1. sublimation 1/2 Ga2(C5H4N)2(Me)4(s) → GaC7H10N(g) (C5H4N has SMILES [c-]1ccccn1), molecular solid, space group C2/c, 4 f.u. per primitive cell, ordered approximation to the disordered crystal: rev-vdW-DF2 (remark: this method missed its lab check on differences between like compounds) ΔZPVE (solid → vapor) -7.6 kJ mol⁻¹